Calculated properties

At the r2SCAN+rVV10 level, the band of the Sn-H stretch of SnH bonded to three Si (one mode per cell) at the reacting site before the step Cl* + H* → HCl(g) (at neighbouring atoms of two dimers in one row (Si-Cl and Sn-H)) on otherwise clean Si(001)-2×1 (2.4 nm² cell) shows an average bond length for the stretching mode of 1.718 angstrom and a bond-parallel Cartesian force constant k∥ between the two bonded atoms of 12.3 eV/Å².
According to r2SCAN+rVV10, the band of the O-H stretch of hydrogen-bonded OH bonded to Si (the 3rd highest in wavenumber of 3 such; one mode per cell) at the reacting site before the step O-H* + O-Hf(C5H5)(NMe2)2* → (O)2Hf(C5H5)(NMe2)* + HNMe2 (earlier: HfCp(NMe2)3 binds at O-H and loses NMe2 as HNMe2) on amorphous SiO2 with 4.1 OH per nm² (1.5 nm² cell) (remark: one small patch, and a learned potential made the glass) has an average bond length for the stretching mode of 0.999 angstrom, a bond-parallel Cartesian force constant k∥ between the two bonded atoms of 32.9 eV/Å², a relative weight of the specified vibration in the band of 75 % and a H···N hydrogen-bond length of 1.76 angstrom.
At the rev-vdW-DF2 level, the band of the antisymmetric N-H stretch of weakly hydrogen-bonded NH2 bonded to Si (4 modes per cell) at the reacting site before the step N-H* + Hf(MeCp)2Me(OMe) → N-Hf(MeCp)2(OMe)* + CH4 on NH2/NH-terminated β-Si3N4(0001) (6.0 NH2 nm⁻², 6.0 NH nm⁻²) (1.5 nm² supercell) shows an average bond length for the stretching mode of 1.021 angstrom.